{"compound": "cubic CsGaO2", "space_group": "Fd-3m", "method": "DFT-LDA", "remark": "doubtful: it includes the strain energy of another functional's geometry", "formation energy from the elements [eV atom⁻¹]": -2.07}
{"compound": "tetragonal AgLiCdSiSe4", "space_group": "I-4", "method": "hybrid DFT (HSE06)", "formation energy from the elements [eV atom⁻¹]": -0.71}
{"compound": "tetragonal MgZr2ScRu2", "space_group": "I4/mmm", "method": "DFT (r2SCAN)", "formation energy from the elements [eV atom⁻¹]": -0.48}
{"compound": "rhombohedral Mg2Cu3Si", "space_group": "R-3m", "method": "SCAN", "remark": "doubtful: it includes the strain energy of another functional's geometry", "formation energy from the elements [eV atom⁻¹]": -0.27}
{"compound": "tetragonal Co8Pt", "space_group": "I4/mmm", "method": "MACE-MPA-0 (machine-learned potential)", "formation energy from the elements [eV atom⁻¹]": -0.01}
{"compound": "monoclinic Fe3Co", "space_group": "P2/m", "method": "PET-OMat-S (machine-learned potential)", "formation energy from the elements [eV atom⁻¹]": -0.02}
{"compound": "orthorhombic Cs2PdF3Br", "space_group": "Amm2", "method": "SevenNet-0+D3(BJ) (machine-learned potential)", "formation energy from the elements [eV atom⁻¹]": -1.95}
{"compound": "monoclinic TiSn2PtSe8", "space_group": "Cm", "method": "r2SCAN+rVV10", "formation energy from the elements [eV atom⁻¹]": -0.63}
{"compound": "tetragonal PbCdS2", "space_group": "P4/mmm", "method": "r2SCAN+SOC", "formation energy from the elements [eV atom⁻¹]": -0.57}
{"compound": "hexagonal V4AuAlGe2", "space_group": "P-6m2", "method": "OFR2", "formation energy from the elements [eV atom⁻¹]": 0.01}
{"compound": "tetragonal Mn6CoAl", "space_group": "P4/mmm", "method": "DFT-LDA", "remark": "doubtful", "formation energy from the elements [eV atom⁻¹]": -0.02}
{"compound": "VPt4S6Se4", "space_group": "P3m1", "method": "rev-vdW-DF2", "formation energy from the elements [eV atom⁻¹]": -0.49}
{"compound": "cubic MnPt15", "space_group": "Pm-3m", "method": "DFT (PBEsol)", "formation energy from the elements [eV atom⁻¹]": 0.06}
{"compound": "Sr3Ag2Zn2P4", "space_group": "P-3m1", "method": "DFT-LDA", "remark": "doubtful: it includes the strain energy of another functional's geometry", "formation energy from the elements [eV atom⁻¹]": -0.74}
{"compound": "tetragonal NaMg4PAs2", "space_group": "P4/mmm", "method": "MACE-MPA-0 (machine-learned potential)", "formation energy from the elements [eV atom⁻¹]": -0.55}
{"compound": "monoclinic Cd5MgTe5S", "space_group": "Cm", "method": "BEEF-vdW", "remark": "doubtful: it includes the strain energy of another functional's geometry", "formation energy from the elements [eV atom⁻¹]": -0.40}
{"compound": "Ge4SnSe2Te3", "space_group": "R-3m", "method": "DFT (PBEsol)", "formation energy from the elements [eV atom⁻¹]": -0.18}
{"compound": "AgPt4Zn3", "space_group": "I4/mmm", "method": "DFT-LDA", "remark": "doubtful: it includes the strain energy of another functional's geometry", "formation energy from the elements [eV atom⁻¹]": -0.40}
{"compound": "monoclinic Cu2HgSnS3Se", "space_group": "Cm", "method": "DFT (PBEsol)", "formation energy from the elements [eV atom⁻¹]": -0.31}
{"compound": "orthorhombic In5B2P5As2", "space_group": "Imm2", "method": "DFT (r2SCAN)", "formation energy from the elements [eV atom⁻¹]": -0.05}
{"compound": "tetragonal Ni9AuSb2", "space_group": "P4/mmm", "method": "DFT (r2SCAN)", "formation energy from the elements [eV atom⁻¹]": -0.04}
{"compound": "trigonal Ca3Zn2Ga", "space_group": "P-3m1", "method": "WC", "remark": "doubtful: it includes the strain energy of another functional's geometry", "formation energy from the elements [eV atom⁻¹]": -0.28}
{"compound": "CaFeIrGe2", "space_group": "C2", "method": "DFT (r2SCAN)", "formation energy from the elements [eV atom⁻¹]": -0.50}
{"compound": "rhombohedral IrAlF6", "space_group": "R-3", "method": "BLYP", "formation energy from the elements [eV atom⁻¹]": -2.54}